First-principles data

Ag₂SnS₂Te (Cmc2₁, #36) by HSE06 -> formation energy from the elements -0.28 eV per atom
PbGeTe4 (I422) by PBEsol -> formation energy from the elements -0.03 eV per atom
BaGa₂SiSe₆ (P1, #1) by SOGGA11 (remark: doubtful: it includes the strain energy of another functional's geometry) -> formation energy from the elements -0.72 eV per atom
intermetallic MnFe₂Ni (R-3m, #166) by PBEsol (remark: doubtful) -> formation energy from the elements 0.02 eV per atom
Ta₂NbS₆ (tantalum niobium sulfide) (Cm, #8) by rVV10 -> formation energy from the elements -1.16 eV per atom
intermetallic BaCa₂LaNi (P4/mmm, #123) by optB88-vdW (remark: doubtful: it includes the strain energy of another functional's geometry) -> formation energy from the elements -0.12 eV per atom
PCl₂Br (P1, #1) by r2SCAN+D3(BJ) -> formation energy from the elements -0.75 eV per atom
intermetallic ScIr₂Pb (Fm-3m, #225) by rMS-RPBEl -> formation energy from the elements -0.20 eV per atom
Ga₅P₄Sb (Cm, #8) by LDA -> formation energy from the elements -0.34 eV per atom
Cs₂La₂ZnCdS₆ (Amm2, #38) by r2SCAN+D4 (remark: doubtful: it includes the strain energy of another functional's geometry) -> formation energy from the elements -1.80 eV per atom
Ti2Ir (I4/mcm) by r²SCAN -> formation energy from the elements -0.64 eV per atom
Ba3Ca (Cmmm) by r²SCAN -> formation energy from the elements 0.03 eV per atom